Simulation summary

Calculations on KNaTiO₃ in C2/c with DFT (r2SCAN) yield a one-dimensional r.m.s. amplitude of vibration of potassium atoms at 0 K of 0.063 angstrom, a one-dimensional r.m.s. amplitude of vibration of sodium atoms at 0 K of 0.060 angstrom, a one-dimensional r.m.s. amplitude of vibration of titanium atoms at 0 K of 0.040 angstrom and a one-dimensional r.m.s. amplitude of vibration of oxygen atoms at 0 K of 0.062 angstrom.
Calculations on CdSeO₄·H₂O in P2₁/c with DFT (r2SCAN) yield a one-dimensional r.m.s. amplitude of vibration of cadmium atoms at 0 K of 0.043 angstrom, a one-dimensional r.m.s. amplitude of vibration of hydrogen atoms at 0 K of 0.132 angstrom, a one-dimensional r.m.s. amplitude of vibration of selenium atoms at 0 K of 0.039 angstrom and a one-dimensional r.m.s. amplitude of vibration of oxygen atoms at 0 K of 0.066 angstrom.
With DFT (r2SCAN), we obtain for scheelite-type europium(II) molybdate a one-dimensional r.m.s. amplitude of vibration of europium atoms at 0 K of 0.034 angstrom, a one-dimensional r.m.s. amplitude of vibration of molybdenum atoms at 0 K of 0.035 angstrom and a one-dimensional r.m.s. amplitude of vibration of oxygen atoms at 0 K of 0.062 angstrom.
Calculations on ordered Mg₀.₅Zn₀.₅Te in Pna2₁ with r²SCAN+rVV10 yield a one-dimensional r.m.s. amplitude of vibration of magnesium atoms at 0 K of 0.063 angstrom, a one-dimensional r.m.s. amplitude of vibration of zinc atoms at 0 K of 0.051 angstrom and a one-dimensional r.m.s. amplitude of vibration of tellurium atoms at 0 K of 0.042 angstrom.